Computed values

La2ScInO6 in P21/c, no. 14 (at p = 9 GPa) was studied in r²SCANh, where its calculated band-gap energy equals 5.59 eV.

WZnAl2 in I-4m2, no. 119 was studied in HSE06 (remark: doubtful: it includes the strain energy of another functional's geometry), where its formation energy equals -0.12 eV per atom.